{"compound": "the reaction Rh(acac)(cod)* + O* → Rh(CH3C(O)CHC(CH2)O)(cod)* + OH* on Rh(100)", "system": "acac: acetylacetonate, cod: 1,5-cyclooctadiene", "method": "rev-vdW-DF2", "remark": "this method puts whole depositions too far uphill; a bond is so stretched that an adsorbate may be little more than its pieces", "reaction energy at infinite separation of the adsorbed species [eV]": -0.33}
{"compound": "F-43m phase of AlSb with O-for-Sb substitution at 6.25% of the Sb positions (doping level 1.1×10²¹ cm⁻³)", "system": "periodic charge-neutral dopants, lattice of the undoped crystal from vdW-corrected r2SCAN (rVV10), site point group 3m, no spin-orbit coupling", "method": "r2SCAN", "remark": "not checked against measurements", "height of the L valley above the bottom of the conduction band in the pure host [eV]": 0.229, "conduction valley offset ΔEΓ from the band edge (undoped host) [eV]": 0.626}
{"compound": "wurtzite AlN alloyed with Ga and La at 16.7% and 16.7% of the cation sites, respectively", "system": "fully relaxed, one Al32Ga8La8N48 SQS, uniform switching through the layered hexagonal (P6_3/mmc) structure", "method": "r2SCAN", "remark": "the same calculation in r2SCAN+rVV10 missed its lab check; real films switch at far lower fields", "forward-switching intrinsic Ec, from the steepest gradient of the energy–polarization path [MV/cm]": 42.1, "backward intrinsic coercive field (maximum-slope estimate from the switching path) [MV/cm]": 38.3}
{"compound": "a single Au adatom on Ir(110)", "method": "RPBE", "remark": "the same calculation in r2SCAN+rVV10 missed its lab check on barriers", "activation energy for adatom hopping along the easiest direction [eV]": 0.384, "hopping diffusion barrier along the second easiest direction [eV]": 0.639, "exchange diffusion barrier with a surface atom [eV]": 1.222}